First-principles data

Compound	System	Method	Remark	Adsorbed-product state energy with respect to the isolated reactants [eV]
amorphous HfO2 surface with OH groups at a density of 6.7 nm⁻², following the adsorption step Ru(PhEt)(Et-chd) + O-H* → O-Ru(PhEt)(Et-chd·H)*	reaction Ru(PhEt)(Et-chd·H)* + H2 → RuH(PhEt)(Et-chd·H)* + H* (with that H on an atom that held the fragment), 1.19 nm² supercell	HSE06-D3(BJ)//r2SCAN+rVV10	not checked against measurements; one patch of a glass that a learned potential made; the precursor's own reaction is doubtful	0.83